Simulation summary

Task: estimate the HSE06 hybrid DFT result for PtLaAsO (P4/nmm) (remark: doubtful: it includes the strain energy of another functional's geometry).
Answer: formation energy -2.03 eV atom⁻¹